## monoclinic ZrO2 (P21/c), Cl on O's site next to a vacancy of O, charge +1, on the O site with 3 Zr at 2.05 to 2.16 Å
r2SCAN results
remark: such values missed their lab check, which had only other elements
initial-state Zr 3d core-level binding energy shift relative to the pristine crystal for an atom 2.0 Å from the defect center: 0.15 eV
initial-state Zr 3d core-level binding energy shift relative to the pristine crystal for an atom 2.6 Å from the defect center: -0.10 eV
initial-state Zr 3d core-level binding energy shift relative to the pristine crystal for an atom 2.7 Å from the defect center: 0.29 eV
initial-state Zr 3d core-level binding energy shift relative to the pristine crystal for an atom 2.8 Å from the defect center: 0.30 eV
initial-state Zr 3d core-level binding energy shift relative to the pristine crystal for an atom 3.7 Å from the defect center: -0.39 eV